Computed values

Formula & Space group & System & Method & Remark & Apparent carrier density from the size of the mean Hall coefficient at 295 K [×10²² cm⁻³] & Hall mobility at 295 K per nm of mean free path [cm²/(V s)] \\
\hline
Sc5Pd4Si6 & Immm & r2SCAN structure, axes a < b < c & r2SCAN + SOC + Boltzmann transport with a constant mean free path & the same calculation in r2SCAN missed its lab check; so anisotropic that a polycrystal's value can lie far from the mean & 1.59 & 1.06 \\
B2 Ba1 Ir2 & I4/mmm, #139 & r2SCAN structure & LAK + Boltzmann transport with a constant mean free path & the same calculation in r2SCAN missed its lab check & 2.85 & 0.818 \\
Pt1 Sb1 Sr1 & P$\bar{6}$m2, #187 & r2SCAN structure & r2SCAN + SOC + Boltzmann transport with a constant mean free path & the same calculation in r2SCAN missed its lab check; without dispersion, so weakly bound layers or chains may lie too far apart; so anisotropic that a polycrystal's value can lie far from the mean & 1.66 & 2.31 \\
Au2 Sn2 Sr1 & P4/nmm, #129 & r2SCAN structure & r2SCAN + SOC + Boltzmann transport with a constant mean free path & the same calculation in r2SCAN missed its lab check & 2.57 & 1.47 \\